Simulation summary

* LaIrS3 (Pnma): r2SCAN+rVV10 formation enthalpy -1.5 eV atom⁻¹